With Boltzmann equation in r2SCAN, we obtain for Ga2SbP [I-42d, tetragonal] a relative coherence contribution to the lattice thermal conductivity at 300 K (BTE, r2SCAN) of 0.50 %, an anisotropy factor κ_lat(max)/κ_lat(min) at T = 300 K from the BTE with the r2SCAN meta-GGA of 1.12, a κ_lat along the lowest-conductivity axis (T = 300 K, BTE, r²SCAN) of 25.44 W/(m·K), a mean fractional phonon linewidth at T = 300 K from r²SCAN Boltzmann transport calculations of 0.50 % and a mean κ_lat at T = 300 K obtained by solving the phonon Boltzmann equation with r2SCAN force constants of 27.52 W/(m·K).

With Boltzmann equation in r2SCAN, we obtain for Föppl-structure Li2O2 a relative coherence contribution to the lattice thermal conductivity at 300 K (BTE, r2SCAN) of 8.05 %, an anisotropy factor κ_lat(max)/κ_lat(min) at T = 300 K from the BTE with the r2SCAN meta-GGA of 1.29, a κ_lat along the lowest-conductivity axis (T = 300 K, BTE, r²SCAN) of 5.67 W/(m·K), a mean fractional phonon linewidth at T = 300 K from r²SCAN Boltzmann transport calculations of 3.99 %, a mean κ_lat at T = 300 K obtained by solving the phonon Boltzmann equation with r2SCAN force constants of 6.77 W/(m·K) and a r2SCAN orientationally averaged lattice thermal conductivity κ_lat for 20 nm grains at 300 K of 4.93 W/(m·K).

With Boltzmann equation in r2SCAN+rVV10, we obtain for Al4Bi3As [P-43m, cubic] a relative coherence contribution to the lattice thermal conductivity at 300 K (BTE, r2SCAN) of 1.00 %, an anisotropy factor κ_lat(max)/κ_lat(min) at T = 300 K from the BTE with the r2SCAN meta-GGA of 1.00, a κ_lat along the lowest-conductivity axis (T = 300 K, BTE, r²SCAN) of 17.81 W/(m·K), a mean fractional phonon linewidth at T = 300 K from r²SCAN Boltzmann transport calculations of 0.30 % and a mean κ_lat at T = 300 K obtained by solving the phonon Boltzmann equation with r2SCAN force constants of 17.81 W/(m·K).

Calculations on Mg4Te3Se [P-4m2, tetragonal] with Boltzmann equation in r2SCAN yield a relative coherence contribution to the lattice thermal conductivity at 300 K (BTE, r2SCAN) of 0.53 %, an anisotropy factor κ_lat(max)/κ_lat(min) at T = 300 K from the BTE with the r2SCAN meta-GGA of 1.24, a κ_lat along the lowest-conductivity axis (T = 300 K, BTE, r²SCAN) of 10.08 W/(m·K), a mean relative phonon linewidth at 300 K (r2SCAN) of 0.7 % and a mean κ_lat at T = 300 K obtained by solving the phonon Boltzmann equation with r2SCAN force constants of 11.68 W/(m·K).

With Boltzmann equation in r2SCAN, we obtain for AgGaSeS [Cc, monoclinic] a relative coherence contribution to the lattice thermal conductivity at 300 K (BTE, r2SCAN) of 15.75 %, an anisotropy factor κ_lat(max)/κ_lat(min) at T = 300 K from the BTE with the r2SCAN meta-GGA of 1.20, a κ_lat along the lowest-conductivity axis (T = 300 K, BTE, r²SCAN) of 0.68 W/(m·K), a mean fractional phonon linewidth at T = 300 K from r²SCAN Boltzmann transport calculations of 4.19 % and a mean κ_lat at T = 300 K obtained by solving the phonon Boltzmann equation with r2SCAN force constants of 0.73 W/(m·K).

With Boltzmann equation in r2SCAN, we obtain for stannite Cu2ZnSiTe4 [I-42m, tetragonal] a relative coherence contribution to the lattice thermal conductivity at 300 K (BTE, r2SCAN) of 1.38 %, an anisotropy factor κ_lat(max)/κ_lat(min) at T = 300 K from the BTE with the r2SCAN meta-GGA of 1.26, a κ_lat along the lowest-conductivity axis (T = 300 K, BTE, r²SCAN) of 7.32 W/(m·K), a mean fractional phonon linewidth at T = 300 K from r²SCAN Boltzmann transport calculations of 1.02 % and an orientationally averaged κ_lat at 300 K from r2SCAN of 8.6 W/(m·K).

Calculations on Sr2PCl [R-3m, rhombohedral] with Boltzmann equation in r2SCAN+rVV10 yield a relative coherence contribution to the lattice thermal conductivity at 300 K (BTE, r2SCAN) of 2.83 %, a κ_lat anisotropy (most conductive over least conductive direction) at T = 300 K in r2SCAN with a dispersion correction of 2.11, a κ_lat along the lowest-conductivity axis (T = 300 K, r2SCAN+rVV10) of 1.57 W/(m·K), a mean phonon Γ/ω (r2SCAN+vdW, 300 K) of 2.4 % and a mean κ_lat at T = 300 K obtained by solving the phonon Boltzmann equation with r2SCAN force constants of 2.74 W/(m·K).

Calculations on half-Heusler TiPtSn [F-43m] with Boltzmann equation in r2SCAN yield a relative coherence contribution to the lattice thermal conductivity at 300 K (BTE, r2SCAN) of 0.00 %, an anisotropy factor κ_lat(max)/κ_lat(min) at T = 300 K from the BTE with the r2SCAN meta-GGA of 1.00, a κ_lat along the lowest-conductivity axis (T = 300 K, BTE, r²SCAN) of 18.57 W/(m·K), a mean relative phonon linewidth at 300 K (r2SCAN) of 0.6 % and a mean κ_lat at T = 300 K obtained by solving the phonon Boltzmann equation with r2SCAN force constants of 18.57 W/(m·K).